Relaxed structures from a DFT study of the reaction PH2C(CH3)3(g) → PHC(CH3)3* + H* (dissociative adsorption; PHC(CH3)3 goes to the As atom and H to the Ga atom) at two top atoms that face each other across a trough (bare Ga and bare As) on clean GaAs(110)

They can include metastable forms and reference structures, such as a clean host or a free molecule. Learned potentials proposed many of the starting structures, and made any amorphous part.

A slab (As30C4Ga30H23P), relaxed in r2SCAN+rVV10 with the first 24 atoms held:
88
Lattice="11.9806 0 0 0 11.2954 0 0 0 27.5" pbc="T T F"
H 0 0.529 6.033
H 3.994 0.529 6.033
H 7.987 0.529 6.033
H 1.997 3.73 6
H 5.99 3.73 6
H 9.984 3.73 6
H 0 6.176 6.033
H 3.994 6.176 6.033
H 7.987 6.176 6.033
H 1.997 9.378 6
H 5.99 9.378 6
H 9.984 9.378 6
As 0 1.412 7.282
As 3.994 1.412 7.282
As 7.987 1.412 7.282
Ga 1.997 2.824 7.282
Ga 5.99 2.824 7.282
Ga 9.984 2.824 7.282
As 0 7.06 7.282
As 3.994 7.06 7.282
As 7.987 7.06 7.282
Ga 1.997 8.472 7.282
Ga 5.99 8.472 7.282
Ga 9.984 8.472 7.282
Ga 0 5.57 9.239
Ga 3.998 5.569 9.238
Ga 7.982 5.571 9.241
Ga 0 11.223 9.243
Ga 3.993 11.224 9.245
Ga 7.988 11.223 9.242
As 1.998 4.162 9.293
As 5.99 4.154 9.298
As 9.983 4.163 9.292
As 1.997 9.809 9.291
As 5.99 9.811 9.29
As 9.984 9.809 9.291
As 0.001 1.324 11.265
As 3.994 1.32 11.27
As 7.987 1.322 11.262
Ga 2 2.743 11.265
Ga 5.99 2.741 11.278
Ga 9.983 2.743 11.263
As 0.001 6.955 11.267
As 3.995 6.96 11.263
As 7.985 6.96 11.268
Ga 1.995 8.378 11.252
Ga 5.99 8.385 11.255
Ga 9.985 8.377 11.253
As 2 9.824 13.235
As 5.988 9.838 13.238
As 9.979 9.83 13.232
As 5.99 4.138 13.278
As 2.005 4.166 13.272
As 9.979 4.17 13.268
Ga 0.002 5.581 13.331
Ga 4.014 5.58 13.318
Ga 7.966 5.579 13.327
Ga 0.001 11.236 13.318
Ga 3.99 11.256 13.337
Ga 7.983 11.258 13.325
Ga 2.008 2.32 14.833
Ga 9.984 2.323 14.823
Ga 1.984 8.004 14.801
Ga 5.994 8.016 14.802
Ga 10.006 8.014 14.801
Ga 5.989 2.513 15.102
As 0.001 1.138 15.48
As 3.995 1.128 15.485
As 7.989 1.135 15.467
As 0.002 6.805 15.486
As 3.991 6.829 15.459
As 8.002 6.841 15.466
H 6.209 5.262 16.989
P 5.812 3.916 17.115
H 4.461 4.078 17.482
H 8.496 2.831 17.749
H 6.543 1.276 18.219
H 8.432 4.533 18.246
C 8.135 3.517 18.517
C 6.619 3.401 18.704
C 6.216 1.957 19.006
H 5.135 1.856 19.122
H 8.628 3.256 19.457
H 6.422 5.378 19.606
C 6.153 4.342 19.817
H 6.687 1.642 19.942
H 5.073 4.288 19.965
H 6.637 4.051 20.754

A slab (As30C4Ga30H23P), relaxed in r2SCAN+rVV10 with the first 24 atoms held:
88
Lattice="11.9806 0 0 0 11.2954 0 0 0 27.5" pbc="T T F"
H 0 0.529 6.033
H 3.994 0.529 6.033
H 7.987 0.529 6.033
H 1.997 3.73 6
H 5.99 3.73 6
H 9.984 3.73 6
H 0 6.176 6.033
H 3.994 6.176 6.033
H 7.987 6.176 6.033
H 1.997 9.378 6
H 5.99 9.378 6
H 9.984 9.378 6
As 0 1.412 7.282
As 3.994 1.412 7.282
As 7.987 1.412 7.282
Ga 1.997 2.824 7.282
Ga 5.99 2.824 7.282
Ga 9.984 2.824 7.282
As 0 7.06 7.282
As 3.994 7.06 7.282
As 7.987 7.06 7.282
Ga 1.997 8.472 7.282
Ga 5.99 8.472 7.282
Ga 9.984 8.472 7.282
Ga 4 5.571 9.241
Ga 7.982 5.568 9.236
Ga 11.979 5.57 9.239
Ga 0.002 11.222 9.243
Ga 3.993 11.223 9.241
Ga 7.987 11.225 9.246
As 1.998 4.164 9.291
As 5.99 4.152 9.303
As 9.983 4.16 9.293
As 1.997 9.808 9.292
As 5.99 9.811 9.29
As 9.984 9.811 9.29
As 0.004 1.321 11.266
As 3.993 1.325 11.258
As 7.987 1.321 11.27
Ga 1.999 2.746 11.26
Ga 5.992 2.743 11.29
Ga 9.984 2.739 11.264
As 3.995 6.96 11.268
As 7.986 6.961 11.257
As 11.978 6.955 11.266
Ga 1.993 8.375 11.253
Ga 5.991 8.386 11.254
Ga 9.984 8.38 11.25
As 2 9.814 13.239
As 5.989 9.839 13.235
As 9.982 9.832 13.229
As 2.003 4.17 13.267
As 5.991 4.15 13.291
As 9.979 4.167 13.268
Ga 0 5.582 13.33
Ga 4.011 5.584 13.329
Ga 7.974 5.584 13.31
Ga 0.004 11.235 13.32
Ga 3.987 11.249 13.309
Ga 7.987 11.259 13.338
Ga 1.994 2.32 14.82
Ga 9.973 2.326 14.832
Ga 2 7.993 14.813
Ga 5.99 8.015 14.795
Ga 10.012 8.01 14.789
Ga 5.988 2.506 15.082
As 8.003 6.84 15.435
As 3.978 1.118 15.453
As 7.985 1.137 15.485
As 11.975 1.14 15.481
As 0.004 6.804 15.485
As 4.005 6.814 15.482
H 8.412 4.509 17.331
P 5.686 3.333 17.41
H 4.378 3.792 17.683
H 6.451 6.161 17.686
H 5.584 2.058 18.003
H 8.478 3.002 18.271
C 8.194 4.058 18.302
C 6.721 4.235 18.678
C 6.324 5.711 18.671
H 5.286 5.845 18.982
H 8.818 4.554 19.05
H 6.965 6.255 19.371
H 6.754 2.58 20.1
C 6.445 3.626 20.054
H 5.387 3.687 20.319
H 7.012 4.18 20.807
